First-principles data

Sc₂In₂P₃F₃ in C2, No. 5 | PBEsol | electron effective mass: 0.21 m₀
ordered CdS₀.₁Se₀.₁Te₀.₈ in C2/m, No. 12 | r2SCAN (remark: doubtful: it includes the strain energy of another functional's geometry) | formation energy from the elements: -0.41 eV atom⁻¹
AgSnTlS₃ in Cmcm, No. 63, under biaxial strain of +1.6% in the (001) plane | r2SCAN | a-axis length: 3.923 Å | cell length b: 14.36 Å | lattice constant c: 10.47 Å | mass per unit volume: 5.936 g/cm3 | average nearest-neighbor distance: 2.528 Å | minimum distance from Sn to its nearest neighbors: 2.620 Å
ordered Mg₀.₅Hg₀.₂₅Zn₀.₂₅Se₀.₇₅S₀.₂₅ in Cm, No. 8 | PBEsol | atomic volume: 24.9 A^3/atom
In4Ga2AlP7 in R3m, +0.5% uniaxial strain along [1-100] | r2SCAN | atomic volume: 23.4 A^3/atom
Li2PtCl6 in Fm-3m | LDA | hole effective mass mh* harmonically averaged over directions: 1.885 m₀
C14H24CoN2O15P4 in C2/c | optB88-vdW+U | largest single-site spin moment (m_max): 2.784 Bohr magnetons
Nb₂Ti₄Ta₃ in P3̄m1, No. 164 | SevenNet-l3i5 (machine-learned potential) | elastic tensor component C44: 19.27 GPa | Voigt-Reuss-Hill Poisson ratio ν_VRH: 0.455 | longitudinal sound speed in the polycrystalline material: 4.100 km s⁻¹ | transverse acoustic velocity vT in polycrystalline form: 1.177 km s⁻¹ | Debye temperature ΘD from the average sound velocity: 153.4 K
Mn₁₄VCo in P4/mmm, No. 123 | MACE-MPA-0 (machine-learned potential) | atomic volume: 11.4 A^3/atom
OsCoSn₄ in I422, No. 97 | WC | density of states N(E) averaged over approximately EF ± 0.2 eV: 0.558 states/eV per atom
FeBi₂F₈ in C2/m, No. 12 | LDA (remark: doubtful: it includes the strain energy of another functional's geometry) | formation energy from the elements: -2.41 eV atom⁻¹
Co₂AuSn in P4/mmm, No. 123 | PBEsol | magnetization M: 0.30 Bohr magnetons per atom